Computed values

* BaCaAuAs (#216): DFT-PBEsol m$_{e}$* 0.12 m_0